DFT results

| Compound | Space group | Theory | Energy relative to the I4̄ ordering [meV atom⁻¹] |
|---|---|---|---|
| ordered ZnS₀.₂₅Se₀.₅Te₀.₂₅ | Fmm2, orthorhombic | PET-OMat-S (machine-learned potential) | -6.016 |
| In₂HgTe₄ | Fmm2, orthorhombic | PET-OMat-S (machine-learned potential) | 2.080 |
| ordered Sn₀.₂₅Ge₀.₆₂₅Si₀.₁₂₅ | Ama2, orthorhombic | GFN1-xTB (tight binding) | 16.51 |
| ordered In₀.₅Ga₀.₂₅Al₀.₂₅N | Ama2, orthorhombic | PET-OMAD-S (machine-learned potential) | 28.11 |